Calculated properties

(NH4)3NaLiAl7SnF30 [P1] was studied in HSE06, where its average volume per atom equals 10.6 A^3/atom.